compound; symmetry; functional; result
MgMn₂Ni₉; P4/mmm, tetragonal; r²SCAN; "EFG Vzz (Mg) 0.07 ×10²¹ V/m²; electric field gradient asymmetry η at the magnesium nucleus 0.00; magnitude of e²qQ/h at the Mg site 0.341 MHz; highest Mg NQR frequency 0.102 MHz; EFG Vzz (Mn) -0.22 ×10²¹ V/m²; electric field gradient asymmetry η at the manganese nucleus 0.00"
SnSiSe₃; P2₁/c, monoclinic; r²SCAN+rVV10; "ΔE_hull 10 meV per atom; E_coh 3.76 eV per atom; density 4.63 g/cm^3; DFT+SOC formation energy -0.478 eV per atom"
Ti6TaRu5; Immm; r²SCAN; compression modulus 211 GPa
Ag₂MgMnCl₆; R3, rhombohedral; r²SCAN+U; energy separation to the next valence band of the same spin 0.00 eV
Sr3Pd2P3; Cmcm; r²SCAN; "Sr 4d PDOS at EF (states/eV/Sr atom) 0.17; Pd 4d PDOS at EF (states/eV/Pd atom) 0.30; P 3p PDOS at EF (states/eV/P atom) 0.41"
Ca8Ag2Au; C2/m; r²SCAN; "distance between the nearest calcium and gold atoms 2.90 angstrom; distance between the nearest calcium and silver atoms 3.09 angstrom"
CsZnScF₆; Imma, orthorhombic; r²SCAN; energy spacing of the two uppermost valence bands 0.63 eV
Ti₅GaAl₂; I4/mmm, tetragonal; r²SCAN; "Ti 3d PDOS at EF (states/eV/Ti atom) 1.18; Ga 4s PDOS at EF (states/eV/Ga atom) 0.009; Ga 4p PDOS at EF (states/eV/Ga atom) 0.21; Al 3p PDOS at EF (states/eV/Al atom) 0.28"
Ba2InSbAs; P21/m; r²SCAN+rVV10; E_form -1.02 eV per atom
CsPuGeTe₃; P2₁/m, monoclinic; HSE06; calculated direct gap Eg^dir 1.12 eV
LiTi₂CoIr₂Al₂; P4̄m2, tetragonal; r²SCAN; "electron occupation of the 3p subshell per aluminum atom 2.6; normalized first moment of the occupied Al 3p projected density of states about EF -3.32 eV"
Sr₂IrZn₆; P3̄m1, trigonal; r²SCAN; "L* (CIELAB colour) 82; CIELAB red-green coordinate a* 0.00; CIELAB b* (+ yellow, − blue) 2; chroma C* 2"
Cd₂TeSe; R3m, rhombohedral; r²SCAN+rVV10; "electron occupation of the 4p subshell per selenium atom 5.2; DOS-weighted average of E − E_VBM over occupied Se 4p states -2.49 eV"
BaLaAgS₃; C2/m, monoclinic; r²SCAN+rVV10; E_form -1.92 eV per atom
La₂CuSi; Amm2, orthorhombic; r²SCAN; "stiffness matrix element C44 19.0 GPa; stiffness matrix element C55 18.4 GPa; stiffness matrix element C66 36.5 GPa"
RbUH₂Br₈; P1̄, triclinic; r²SCAN+rVV10; "magnitude of e²qQ/h at the H site 0.123 MHz; highest H NQR frequency 0.093 MHz"